Simulation summary

tetragonal Tl$_2$CdZnF$_6$ (space group P4/mmm) by DFT-HSE06 => effective mass of electrons 0.51 m₀
YScB4 (space group Immm) by DFT-PBEsol (remark: without LO-TO splitting) => highest-frequency Γ mode without LO–TO splitting 708 1/cm
H4NF (space group P-43m), +1.5% shear strain between [110] and [001] by SevenNet-0 (machine-learned potential) => strain-induced change in total energy -0.004 meV atom⁻¹, shear stress τ -0.010 GPa
hexagonal MnCoGe (space group P6$_3$/mmc), +2.4% biaxial strain in the (10-10) plane, other dimensions held by PBEsol+DMFT => largest persistent d-electron local moment in the paramagnet 3.310 μ_B, largest unscreened (instantaneous) d-shell local moment 3.511 μ_B
monoclinic Tl$_2$HSeBr (space group P2$_1$/m), +2.4% biaxial strain in the (001) plane by M05-2X => calculated smallest valence-to-conduction band gap at the same k-point 4.508 eV
trigonal HfTiO (space group P3m1), on the lattice of HfZrO by MACE-MPA-0 (machine-learned potential) => minimum optical phonon frequency ω$_{min}$ at the Γ point (imaginary modes negative) 81.74 1/cm
rhombohedral Cs$_2$RbRhF$_6$ (space group R-3), +0.75% shear strain between [11-20] and [0001] by DFT-PBEsol => static dielectric constant 9
monoclinic Al$_3$InP$_2$Sb$_2$ (space group Cm) by DFT-r2SCAN => calculated band gap 0.9 eV
orthorhombic Ru$_4$NiPdAl$_4$ (space group Amm2) by AM05 => average DOS within approximately ±0.4 eV of the Fermi level 1.039 states/eV per atom
tetragonal HZO (space group I-4m2) by DFT-PBEsol => average volume per atom 14 Å3/atom
orthorhombic PdSbAs (space group Pmn2$_1$) by DFT (LDA) => calculated band gap 0.0 eV
V4AuCuC2 (space group P-6m2) by PET-MAD-S 1.6 (machine-learned potential) => G$_{VRH}$ 77.84 GPa, Young's modulus (Voigt–Reuss–Hill average) 202.8 GPa, elastic stiffness c11 290.7 GPa, elastic stiffness c12 102.9 GPa, elastic stiffness c13 120.2 GPa, elastic stiffness c33 271.4 GPa